Simulation summary

According to RPBE, LaNi2B2C [No. 139] (remark: doubtful) has an average DOS within approximately ±0.2 eV of the Fermi level of 0.371 states/eV per atom.
At the vdW-DF-cx level, Fe2CoNi [No. 225] shows an average DOS within approximately ±0.2 eV of the Fermi level of 1.466 states/eV per atom, an average band velocity magnitude at EF of 2.002 10⁵ m/s, a spin polarisation of the electronic states near the Fermi level of -80.16 % and a maximum local spin moment of 2.668 Bohr magnetons.
At the PBEsol level, LiZr2S4 [No. 12] shows an average DOS within approximately ±0.2 eV of the Fermi level of 0.316 states/eV per atom.
At the PBE level, BaSrCu2O4 [Amm2] shows an average DOS within approximately ±0.2 eV of the Fermi level of 0.182 states/eV per atom.